First-principles data

Task: estimate the r²SCAN+rVV10 result for a 2-atom niobium cluster supported on monolayer HfS2 in the 1T phase (lowest heaped or upright form).
Answer: shortest Nb-Nb bond length in the cluster 2.12 Å, nearest-neighbor distance to a surface S atom 2.53 Å, sum of the Bader charges of the cluster atoms 0.98 e, μ_spin(cluster), Hirshfeld 3.0 μ_B and adhesion energy from a single-point free-cluster reference at the supported geometry (positive if bound) 2.99 eV

Q: What does r²SCAN+rVV10 give for 3-atom Nb nucleus on a Pt(111) substrate (lowest flat-lying form) (remark: the program warned about an electronic state)?
A: The shortest Nb-Nb bond length in the cluster is 2.79 Å, the nearest-neighbor distance to a surface Pt atom is 2.51 Å, the sum of the Bader charges of the cluster atoms is 2.79 e, the μ_spin(cluster), Hirshfeld is 2.4 μ_B and the adhesion energy from a single-point free-cluster reference at the supported geometry (positive if bound) is 14.34 eV.